Computed values

With HISS, we obtain for NaZnCl<sub>3</sub> (R-3) a bulk modulus B of 33 GPa.
Calculations on RbKLaYO<sub>4</sub> (P2/m) with WC yield a ΔE<sub>f</sub> of -2.92 eV atom⁻¹.
Calculations on CoSnSi (P2<sub>1</sub>/m) with PBEsol yield a bulk modulus B of 124 GPa.
Calculations on TaCo<sub>2</sub>In (Fm-3m) with MACE-MPA-0 (machine-learned potential) yield a ΔE<sub>f</sub> of -0.10 eV atom⁻¹.